{"compound": "Ca4Ag4Te4ICl3", "space_group": "Cm", "method": "rev-vdW-DF2", "remark": "doubtful: the cell and its end members may not have kept one structure", "CaAgTeI–CaAgTeCl mixing energy (R-3m endmembers as reference) [meV atom⁻¹]": 14.28}